Computed values

Compound & Space group & System & Theory & Remark & Result \\
\hline
Ga2GeBi (110) surface & I-42d, No. 122 & 10.6 Å thick & r²SCAN & - & DOS within ~0.2 eV of EF 0.376 states/eV per atom \\
Al5InAsSb5 & P3m1, No. 156 & Ge on the Al site (site 1 of 5), substitution level 1/20 & HLE16 & doubtful: the moment doesn't fit the electron count, so bands are partly filled on this k-mesh & theoretical largest energy gap near the Fermi level 0.251 eV; theoretical energy gap between occupied and unoccupied states 0.000 eV \\